First-principles data

- initially bare monoclinic ZrO2(-111), then modified (O replaced by 2 F: 3.0 per nm²), recoil ejection of Zr from the surface, kick along the outward normal to the Zr atom, which has 4 Zr-O and 3 Zr-F bonds to the surface and lies 1.76 Å below the highest atom, 1.33 nm² cell at 0 K, one trajectory after a recoil of 20.15 eV, the departing fragment being the kicked atoms with any ligands that hung on them, less any that have broken away: r2SCAN molecular dynamics magnetic moment within the departing fragment's atomic spheres (at 118.5 fs) 0.00 μB, magnetic moment within the departing fragment's atomic spheres (at 158.9 fs) 0.00 μB, magnetic moment within the departing fragment's atomic spheres (at 193.16 fs) 0.00 μB